First-principles data

At the r2SCAN+rVV10 level, the etch step *NH + HCl(g) → Cl (on 2 W) + *NH-H (HCl splitting its H-Cl bond; once the site has reacted with 1 HCl) on bare tetragonal W2N(001), of the β-Mo2N type (cell area 1.46 nm²) (remark: the product is barely a minimum; the reference surface relaxed to a lower form; the surface is metastable, as it has a lower form) shows a length of the newly formed N-H bond in the product of 1.07 Å.